LiZrRhPb [F-43m, #216] by DFT-LDA -> formation enthalpy -0.61 eV atom⁻¹